Computed values

Cs3SrPb2Cl9 (P-3m1); PBEsol; directional harmonic mean hole mass ⟨1/m_h*⟩⁻¹ 0.542 mₑ; maximum zone-centre vibrational frequency of the computational cell 267.7 cm⁻¹